First-principles data

Calculations on the transition state for the oxidative addition reaction Rh(CH2CHCH2)(CO) + N2H4 → Rh(CH2CHCH2)(NH2)2(CO) in the gas phase (singlet path) with ωB97X-D3(BJ) (remark: spin-contaminated) yield a scissile N–N bond length of 1.97 Å, a Mayer bond index of the cleaving N–N bond of 0.58, a Rh···N distance, shorter forming bond of 2.01 Å, a Mayer bond order between Rh and N in the shorter forming bond of 0.60, a Rh-N distance of the longer forming bond of 2.28 Å and a Mayer bond order of the longer forming Rh–N bond of 0.44.
Calculations on a regular Si-O bond near the interface of SiO2 on Si(001) (0.5 Å into the Si from interface 1, total charge 0, reaction: Si-O + H2 → Si-H + H-O) with RPBE + transition-state theory with a kT/h prefactor (remark: one path at one site in one model; not checked against measurements) yield an order of magnitude, log10(k/s⁻¹), of the forward rate with zero-point vibrational energy correction at 125 °C of -11.9, an order of magnitude, log10(k/s⁻¹), of the forward rate with zero-point vibrational energy correction at 400 °C of -1.5, a log10 k_−1 (k_−1 in s⁻¹, reverse step, ZPE-corrected) at 125 °C of 2.2 and a log10 k_−1 (k_−1 in s⁻¹, reverse step, ZPE-corrected) at 400 °C of 6.8.
Calculations on an O vacancy near the interface of amorphous Al2O3 on monolayer MoS2 (1.5 Å into the amorphous Al2O3 from interface 1, at a site bonded to 3 Al) with HSE06+D3(BJ) (remark: one site in one model; one charge is only metastable; a charge may be bound only by the small cell; this method missed its lab check; includes rebonding) yield a vertical charge transition level (0 → +1, at the charge-0 geometry) above the valence band edge of monolayer MoS2 of 0.72 eV, a Franck-Condon shift in the final state of the 0 → +1 charge transition of 1.51 eV and a ΔQ (+1/0) of 8.3 amu^½ Å.
Calculations on the band of the Ga-O stretch of OH bonded to Ga (one mode per cell) at the reacting site before the step O-H* + O-SiH2(NEt2)* → (O)2SiH2* + HNEt2 (earlier: SiH2(NEt2)2 binds at O-H and loses NEt2 as HNEt2) on amorphous InGaZnO4 with 6.9 OH per nm² (1.2 nm² cell) with r2SCAN+rVV10 (remark: one small patch, and a learned potential made the glass) yield a bond length averaged over the stretching bonds of 1.825 Å and a longitudinal Cartesian force constant between the bonded atoms of 16.2 eV/Å².
Calculations on a free-standing (101) film of 6 cation layers cut from tetragonal (P42/nmc) ZrO2 (indexed on a 3.6 × 3.6 × 5.2 Å cell, bare, doped with 1 Ta for Zr and 1 N for O per 45 Å² cell, dopants in the second cation layer) with PBEsol on r2SCAN+rVV10 geometries (remark: not checked against measurements) yield an energy of solution with monoclinic TaON as reactant and monoclinic ZrO2 as product of 0.492 eV per Ta and a doping-induced change in the vacuum level difference (dopant-side surface minus opposite surface) of -0.75 eV.
With LDA, we obtain for perovskite SrTiO3 with 1 Ca for Sr and 1 Zr for Ti in 8 formula units (one quasi-random cell, stress-free) (remark: not checked against measurements; the perovskite cell's tilts and polarity may come from its cation order) a ΔE_f w.r.t. 0.875 SrTiO3 + 0.125 CaZrO3 (both perovskite) of 78.1 meV per formula unit.
Calculations on a Ga dangling bond with three N back-bonds and added NH2 near the SiO2 interface on the polar faces of Al0.25Ga0.75N (0.6 Å into the Al0.25Ga0.75N from interface 1, the metal face, (0001), of Al0.25Ga0.75N against SiO2) with TASK (remark: one site in one model; a lower structure may be missing; the passivant also bonds to other atoms; its depth differs with its charge; the same calculation in HSE06 missed its lab check) yield a thermodynamic charge transition level ε(+2/0) referenced to the Al0.25Ga0.75N valence band maximum of 0.04 eV.
Calculations on C-site Cl at the Si core of the vacancy-type Frank partial dislocation in SiC (P6_3mc, No. 186) (4H polytype, Burgers vector 1/4[0001], line along ⟨11-20⟩, fault plane (0001), lowest core structure found, one defect per 12.3 Å of line) with r2SCAN (remark: not checked against measurements) yield a +3/+1 charge-state transition energy at the dislocation core, referenced to the bulk valence band edge of 0.60 eV, a charge transition level ε(+3/+2) in the bulk, relative to the VBM of 1.36 eV, a charge transition level ε(+2/+1) in the bulk, relative to the VBM of 1.81 eV, a charge transition level ε(+1/0) in the bulk, relative to the VBM of 2.05 eV and a charge transition level ε(0/-1) in the bulk, relative to the VBM of 2.45 eV.
With r2SCAN + Kubo-Greenwood on PBEsol geometries, we obtain for a random distribution of W on the Rh sublattice of Rh (Fm-3m, No. 225) (5.8 per 100 lattice sites, atoms at rest, averaged over directions) a residual resistivity ρ_0 of 13.9 uOhm cm and a concentration-normalised residual resistivity of the defects of 2.4 μΩ cm per % of sites.
Calculations on an O atom (bonded to 1 In, 1 Ga and 1 Zn; 3.21 Å from the defect) at interstitial H (charge -1; as a hydroxyl; nearest metals In at 2.3 Å, Zn at 2.3 Å, Zn at 2.6 Å, In at 2.7 Å and In at 2.8 Å) in amorphous mixed oxide of indium, gallium and zinc in the atomic proportions 3:1:1 with HSE06 on r2SCAN geometries (remark: such values missed their lab check; a learned potential made the glass; it may ionize in a larger cell; metals trap two of the electrons, and in HSE06 such forms are almost never as stable as charge +1) yield a ¹⁷O quadrupolar coupling constant C_Q of 5.14 MHz.
Calculations on the reaction HF(g) → F(surface) + 1/2 H2(g) on initially bare Ru(10-10), after adsorbing 1.1 F per nm² (0.92 nm² cell) with r2SCAN+rVV10 (remark: this method missed its lab check; r2SCAN+rVV10's magnetism here may be an artefact) yield a mean ΔE_rxn from zero up to this coverage of -0.75 eV.
Calculations on the As_N defect in AlN (net spin 1 μB at charge +1 and 0 μB at charge 0) with r2SCAN (remark: such energies were too low in their lab check) yield a vertical emission energy for radiative capture of an electron by the defect in charge state +1 of 3.37 eV, a vertical excitation energy from the defect level to the CBM, initial charge state 0 of 4.77 eV, a vertical emission energy for radiative hole capture at charge state 0 of 0.13 eV and a vertical absorption energy for exciting a valence band electron to the defect at charge +1 of 1.54 eV.
With LAK on r2SCAN geometries, we obtain for an O atom (of a hydroxyl; neighbours Zn at 2.03 Å (which has 5 O), Zn at 2.19 Å (3 O), Zn at 2.19 Å (5 O); H at 0.977 Å; 0.98 Å from the defect) at interstitial H (charge -1; as a hydroxyl; nearest metals Zn at 2.5 Å, Zn at 2.6 Å, Zn at 2.7 Å, Zn at 2.7 Å and Zn at 2.8 Å) in a-InZnO (In:Zn = 1:3) (remark: such values missed their lab check; a learned potential made the glass; it may ionize in a larger cell; metals trap two of the electrons, and in HSE06 such forms are almost never as stable as charge +1; includes a lasting rearrangement of the glass) a ¹⁷O quadrupolar coupling constant C_Q of -5.79 MHz and a η_Q of 0.56.
With r2SCAN ΔSCF, we obtain for Al on Hf's site next to interstitial Cu in monoclinic HfO2 (P21/c) (charge -2, atom: Cu with 3 O at 1.93 to 2.51 Å, 1 Al at 2.56 Å and 3 Hf at 2.56 to 2.75 Å, part of the defect) (remark: such values missed their lab check, which had only other elements) a Cu 2p core-level shift with respect to Cu_Hf in the -3 charge state of 1.88 eV, an initial-state Cu 2p binding-energy shift with respect to the Cu_Hf defect with charge -3 of 2.57 eV and a final-state relaxation contribution to the Cu 2p BE shift (reference: Cu on the Hf sublattice at charge -3) of -0.69 eV.
Calculations on the Si_Hf defect in ordered Hf0.5Zr0.5O2 (Pc, No. 7) (net spin 1 μB at charge -1 and 0 μB at charge -2) with DD-r2SCAN (remark: a lower electronic state was found; such values missed their lab check) yield a vertical excitation energy from the defect level to the CBM, initial charge state -2 of 2.20 eV.
Calculations on the F-decorated V_O near the interface between the (100) face of orthorhombic HfO2 and amorphous SiO2 (0.3 Å into the orthorhombic HfO2 from interface 1) with HSE06 (remark: one site in one model; not checked against measurements) yield a passivation ΔE (exothermic negative) for atom exchange with F2 molecules, Fermi level at mid-gap in orthorhombic HfO2 of -4.51 eV and a passivation reaction energy (negative if exothermic) from HF, releasing 1/2 H2 (Fermi level at mid-gap of orthorhombic HfO2) of -1.60 eV.
With HSE06 on r2SCAN geometries, we obtain for an In atom (bonded to 5 O; 2.59 Å from the defect) at interstitial H (charge +1; as a hydroxyl; nearest metals In at 2.4 Å, In at 2.6 Å, Ga at 2.8 Å, In at 2.8 Å and In at 3.0 Å) in amorphous In-Ga oxide (In:Ga = 3:1) (remark: such values missed their lab check, which had only other elements; a learned potential made the glass; includes a lasting rearrangement of the glass) a C_Q (e²qQ/h) of ¹¹⁵In of -188 MHz.
With transition-state theory with Eckart tunneling on r2SCAN-D4//ωB97X-D3(BJ), we obtain for the protonolysis reaction Ti(OH)3I(g) + H2O(g) → Ti(OH)4(g) + HI(g) (remark: the same calculation in ωB97M-V missed its lab check on rates) a base-10 logarithm of the limiting high-pressure rate constant k_∞ in cm³ molecule⁻¹ s⁻¹ at 100 °C of -14.2, a base-10 logarithm of the limiting high-pressure rate constant k_∞ in cm³ molecule⁻¹ s⁻¹ at 200 °C of -14.1, a base-10 logarithm of the limiting high-pressure rate constant k_∞ in cm³ molecule⁻¹ s⁻¹ at 300 °C of -14.0 and a base-10 logarithm of the limiting high-pressure rate constant k_∞ in cm³ molecule⁻¹ s⁻¹ at 400 °C of -13.9.
With PBEsol on HSE06 geometries, we obtain for the Hf_Si-V_N associate in beta-Si3N4 (charge -2, spin 1/2, on the N site with 3 Si at a mean 1.74 Å, about Cs symmetry, nucleus: N with 3 Si at 1.72 to 1.74 Å, 3.6 Å from the atom with the most spin, mean of 2 alike) an isotropic hyperfine parameter A_iso of ¹⁴N of 6.54 MHz, an axial part b of the ¹⁴N hyperfine interaction (A∥ = a_iso + 2b) of 1.22 MHz, a quadrupolar coupling constant C_Q for nitrogen-14 of -2.16 MHz and a N↑ − N↓ in the atom's Voronoi cell of 0.039 electrons.
Calculations on the Ti_i defect in ZrSiO4 (I4_1/amd, No. 141) with G₀W₀@r2SCAN + r2SCAN relaxation energies (remark: a lower state may be missing; less sure for a partly filled d or f shell; an unsure finite-size correction; the host's gap may be too narrow; not converged with the cell's size; not checked against measurements) yield a transition level ε(3+/4+) measured from the VBM of 2.33 eV.
Calculations on a capacitor at V = 0 (film: wurtzite Al0.86B0.14N (0001), both electrodes: NbN (111) with N termination) (8 cation planes thick, ordered alloy with zigzag chains of the rarer cation, rock-salt NbN strained to fit the film, single domain) with r2SCAN+rVV10 (remark: not checked against measurements) yield a mean out-of-plane polar cation–anion displacement δ_z in the bulk crystal of 0.56 Å.
Calculations on an O atom (bonded to 2 In and 2 Zn; 3.07 Å from the defect) at interstitial H (charge +1; as a hydroxyl; nearest metals Ga at 2.6 Å, Zn at 2.6 Å, In at 2.7 Å, In at 2.7 Å and In at 2.7 Å) in amorphous mixed oxide of indium, gallium and zinc in the atomic proportions 2:3:1 with r2SCAN (remark: such values missed their lab check; a learned potential made the glass; the structure isn't a minimum in HSE06; includes a lasting rearrangement of the glass) yield a ¹⁷O quadrupolar coupling constant C_Q of 3.05 MHz and a η_Q of 0.88.
Calculations on the Al_Zr-C_O associate in baddeleyite (ZrO2) (charge 0, spin 1/2, on the O site with 3 Zr at a mean 2.09 Å, about C1 symmetry, nucleus: O with 3 Zr at 2.03 to 2.17 Å, 2.98 Å from the atom with the most spin) with HSE06 (remark: this charge is never the stable one) yield a p-orbital spin population in the atom's PAW sphere of 0.011 electrons.
Calculations on the Rh_C defect in AlTa2C (P6_3/mmc, No. 194) with PBEsol on r2SCAN geometries (remark: not checked against measurements; the whole cell distorts, so it may depend on the cell's size) yield a heat of solution of rhodium (references: bulk Rh, diamond-phase carbon) of 5.82 eV.
With HSE06 on r2SCAN geometries, we obtain for c-SrTiO3:Cl (Pm-3m) with Cl_O on 2.08% of O sites, 1.0×10²¹ cm⁻³ (periodic array of neutral dopants, at the undoped r2SCAN lattice, no spin-orbit coupling) (remark: not checked against measurements; forms that distort the whole host were lower) a Fermi level relative to the conduction band minimum in the rigid-band model of the undoped host with the same number of electrons of 0.167 eV and a density of states at the Fermi energy for a rigid-band model of the pristine host with equal electron density of 1.1e+22 per eV per cm³.
Calculations on gaseous ZrF4(PMe3) (name: tetrafluoro(trimethylphosphine)zirconium) with binary-encounter-Bethe (BEB) theory on G0W0 levels//ωB97X-D3(BJ) (remark: not checked against measurements) yield an electron-impact TICS at 12 eV of 0.253 Å², an electron-impact TICS at 15 eV of 1.18 Å², an electron-impact TICS at 20 eV of 5.49 Å², an electron-impact TICS at 30 eV of 12.3 Å², an electron-impact TICS at 50 eV of 18.5 Å² and an electron-impact TICS at 70 eV of 20.5 Å².
Calculations on a primary knock-on oxygen atom in Si2N2O (sinoite structure, axes c < b < a, bonded to 2 Si, 200-atom cell at 0 K, kicked along [-0.39 1 -0.21], 48° from pointing at a bonded neighbour, on a line that passes 0.6 Å from the N atom 2.6 Å ahead) with r2SCAN molecular dynamics (remark: this method missed its lab check in oxides; from the kinematics of one head-on collision with a free atom) yield a threshold H ion energy for any lasting displacement damage of 96.8 eV, a threshold He ion energy for any lasting displacement damage of 33.7 eV, a threshold B ion energy for any lasting displacement damage of 22.4 eV, a threshold F ion energy for any lasting displacement damage of 21.8 eV, a threshold Ar ion energy for any lasting displacement damage of 26.4 eV and a threshold As ion energy for any lasting displacement damage of 37.2 eV.
Calculations on an O atom (bonded to 1 In and 2 Ga; 2.95 Å from the defect) at an O vacancy (charge 0; the missing O was bonded to 1 In and 2 Ga; nearest metals In at 1.4 Å, Ga at 1.5 Å, Ga at 2.5 Å, In at 3.4 Å and Ga at 3.6 Å) in a-InGaO (In:Ga = 1:5) with HSE06 on r2SCAN geometries (remark: such values missed their lab check; a learned potential made the glass) yield a ¹⁷O quadrupolar coupling constant C_Q of 5.57 MHz.
With r2SCAN+rVV10, we obtain for one Ne atom in amorphous La2Si2O7 (at one cell's lowest site, centred 2.91 Å from the nearest atom of the undisturbed glass, closest contact Ne to O 2.92 Å, at rest) (remark: a learned potential made the glass; a structure isn't fully relaxed) a Ne Bader charge of -0.03 e, a largest atomic displacement u_max (glass atoms only) of 0.03 Å and a host strain energy of 0.00 eV.
Calculations on a Zn atom (bonded to 4 O; 2.93 Å from the defect) at an O vacancy holding one H (charge +1; as H on metal; the missing O was bonded to 4 In; nearest metals In at 2.1 Å, In at 2.2 Å, In at 2.4 Å, In at 2.7 Å and Zn at 3.0 Å) in amorphous In-Ga-Zn oxide (In:Ga:Zn = 2:1:3) with r2SCAN (remark: not checked against measurements; a learned potential made the glass; without the cell's charged background, about 0.2 eV higher per unit of positive charge; with the core hole its sign may differ) yield an initial-state contribution to the Zn 1s binding energy shift from the average over Zn atoms in the defect-free film of -0.18 eV and a ΔE_B(Zn 1s, initial state) with respect to the same site in the defect-free cell of 0.02 eV.
Calculations on a C atom (bonded to H and 2 C) of intact adsorbed HfCp(NMe2)3 on bare Ir(111) slab (coverage 0.98 per nm²) with r2SCAN on r2SCAN+rVV10 geometries (remark: partly dissociated, with a bond stretched by over 18%) yield a Bader charge on C in the ground state of -0.09 e, a net Bader charge of the core-ionized carbon atom, core-hole charge included of -1.26 e and a ΔN_Bader of the adsorbate (core-hole state minus ground state, overestimates charge transfer) of 0.87.
With r2SCAN, we obtain for Ni_In at the In core of the 90° Shockley partial dislocation in InP (F-43m, No. 216) (Burgers vector 1/6⟨112⟩, line along ⟨110⟩, glide plane (111), core structure: glide set, with the double-period reconstruction, one defect per 16.7 Å of line) a nearest-neighbor distance of Ni in bulk, q = -1 of 2.32 Å, a Löwdin atomic charge on Ni in the bulk (q = -1) of 0.86 e and a m_Hirshfeld(Ni) in the bulk, q = -1 of 1.29 μ_B.